First-principles data

Task: estimate the DFT (r2SCAN) result for orthorhombic CsCu₂VSe₄ [Pma2].
Answer: formation energy per atom -0.8 eV atom⁻¹

Task: estimate the HSEsol result for monoclinic CuMg₂W₄SbO₁₆ [P2/c].
Answer: formation energy per atom -2.1 eV atom⁻¹

Task: estimate the HSEsol result for Cu16Hg8Si7PoTe32 [P-42m].
Answer: formation energy per atom -0.2 eV atom⁻¹

Task: estimate the DFT (r2SCAN) result for orthorhombic CuPdO₂ [Pmmm].
Answer: formation energy per atom -0.7 eV atom⁻¹

Task: estimate the DFT (r2SCAN) result for orthorhombic LiWMoAl₂B₂ [Cmcm].
Answer: formation energy per atom -0.3 eV atom⁻¹

Task: estimate the r2SCAN+rVV10 result for rhombohedral ScSbSi₂Se₆ [R3].
Answer: formation energy per atom -0.8 eV atom⁻¹

Q: What does DFT-PBEsol give for orthorhombic LaV₃O₉ [Pna2₁]?
A: The formation energy per atom is -2.6 eV atom⁻¹.

Q: What does HSEsol give for Cs4Li4Cu2Ga2Se5S3 [C2]?
A: The formation energy per atom is -1.2 eV atom⁻¹.